HfPdTe4 (hafnium palladium telluride) in No. 164, substitutional I impurity at the Te site (I_Te) (next to 3 Pd), 1 in every 16 substituted by DFT (LDA) -> density of states N(E) averaged over approximately EF ± 0.4 eV 0.496 states/eV per atom
intermetallic CaNbIr2Al in No. 119, substitutional Ge impurity at the Al site (Ge_Al), 1 in every 5 substituted by DFT-PBEsol -> density of states N(E) averaged over approximately EF ± 0.4 eV 0.727 states/eV per atom
LaPdSi (lanthanum palladium silicide) in No. 198 by hybrid DFT (HSE06) -> density of states N(E) averaged over approximately EF ± 0.4 eV 0.414 states/eV per atom
Nb2VO6 (niobium vanadium oxide) in No. 136, substitutional In impurity at the vanadium site (In_V), 1 in every 4 substituted by hybrid DFT (HSE06) (remark: not the ground state) -> density of states N(E) averaged over approximately EF ± 0.4 eV 0.126 states/eV per atom, spin polarization ratio near the Fermi energy 41.75 %, cell spin magnetic moment 9.989 Bohr magnetons, largest local magnetic moment (spin contribution) 2.286 Bohr magnetons
Al2CuNiPt2Ti2 in No. 115, substitutional Mn impurity at the Cu site (Mn_Cu), 1 in every 4 substituted by DFT (r2SCAN) -> density of states N(E) averaged over approximately EF ± 0.4 eV 0.521 states/eV per atom
intermetallic Y5Rh2Pt in No. 69, neutral antisite Y on the Rh sublattice (Y_Rh), supercell size: 32 atoms by hybrid DFT (HSE06) -> density of states N(E) averaged over approximately EF ± 0.4 eV 0.765 states/eV per atom
Ta5NbAs3P3 in P3m1, neutral As vacancy (site 2 of 3), 36-atom cell by DFT-PBEsol -> density of states N(E) averaged over approximately EF ± 0.4 eV 0.279 states/eV per atom
intermetallic AuGa in No. 62, substitutional Zn impurity at the Ga site (Zn_Ga), 1 in every 16 substituted by WC -> density of states N(E) averaged over approximately EF ± 0.4 eV 0.264 states/eV per atom
WRu6Al5 in Cmmm by WC -> density of states N(E) averaged over approximately EF ± 0.4 eV 0.534 states/eV per atom
CMn2ScSi2Y in No. 8 by vdW-DF -> density of states N(E) averaged over approximately EF ± 0.4 eV 0.640 states/eV per atom, spin polarization ratio near the Fermi energy 4.29 %, largest local magnetic moment (spin contribution) 1.176 Bohr magnetons
intermetallic V7Mo in No. 166, substitutional Fe impurity at the Mo site (Fe_Mo), 1 in every 4 substituted by DFT-PBEsol -> density of states N(E) averaged over approximately EF ± 0.4 eV 1.378 states/eV per atom
intermetallic VCr3Rh20 in No. 42 by DFT (r2SCAN) -> density of states N(E) averaged over approximately EF ± 0.4 eV 1.123 states/eV per atom, energy of mixing ΔE_mix (reference states: CrRh5 and VRh5, both in space group P-62m) -1.523 meV/atom
SrW4O12 (strontium tungsten oxide) in No. 229, neutral H interstitial defect (H_i), supercell size: 34 atoms by DFT (r2SCAN) (remark: doubtful: the cell's symmetry or starting geometry may have kept it from a lower structure) -> density of states N(E) averaged over approximately EF ± 0.4 eV 0.208 states/eV per atom
intermetallic WRuNi2 in No. 123 by DFT-PBEsol -> density of states N(E) averaged over approximately EF ± 0.4 eV 0.753 states/eV per atom, Voigt–Reuss–Hill shear modulus 138.3 GPa, Hill Young's modulus EH 358.6 GPa, elastic stiffness c11 431.5 GPa, elastic stiffness c12 264.2 GPa, elastic stiffness c13 210.4 GPa
Ba5Sr4 in I4/mmm, neutral Sr-on-Ba antisite (next to 4 Ba and 4 Sr), 27-atom cell by DFT-PBEsol -> density of states N(E) averaged over approximately EF ± 0.4 eV 1.369 states/eV per atom
VMo2TaS8 (vanadium molybdenum tantalum sulfide) in No. 25, substitutional Cr impurity at the Mo site (Cr_Mo) (site 2 of 2), 1 in every 4 substituted by DFT (r2SCAN) (remark: doubtful: the cells may be in different spin or electronic states, so their differences needn't come from the stated change) -> density of states N(E) averaged over approximately EF ± 0.4 eV 0.358 states/eV per atom